rhombohedral Mn₃Ga₄ (R3̄m), neutral point defect Ga(Mn) (11-fold site), 28-atom simulation cell by PBEsol+DMFT => highest long-lived on-site d-electron moment in the paramagnetic (PM) phase 2.737 Bohr magnetons, largest unscreened (instantaneous) d-shell local moment 3.066 Bohr magnetons
Cr₂GaC MAX phase by PBEsol+DMFT => highest long-lived on-site d-electron moment in the paramagnetic (PM) phase 0.343 Bohr magnetons, largest unscreened (instantaneous) d-shell local moment 1.934 Bohr magnetons
tetragonal ScTiO (P4/nmm) by PBEsol+DMFT => highest long-lived on-site d-electron moment in the paramagnetic (PM) phase 0.214 Bohr magnetons, largest unscreened (instantaneous) d-shell local moment 1.649 Bohr magnetons, ratio of the quasiparticle effective mass to the band mass 1.196
W2MnB2 (P4/mbm), neutral B interstitial, 30-atom cell by PBEsol+DMFT (remark: not the ground state) => highest long-lived on-site d-electron moment in the paramagnetic (PM) phase 1.682 Bohr magnetons, largest unscreened (instantaneous) d-shell local moment 2.385 Bohr magnetons